Computed values

With DFT (PBEsol), we obtain for polar o-HfO$_{2}$ with 6.25% of the cations replaced by Lu and 1.56% of the O sites left vacant as compensation (stress-free, single Hf$_{30}$Lu$_{2}$O$_{63}$ special quasirandom structure, lowest-barrier path found without constraints for polarization reversal in 32 formula units) (remark: not checked against measurements) a polarization switching barrier of 52.6 meV per formula unit.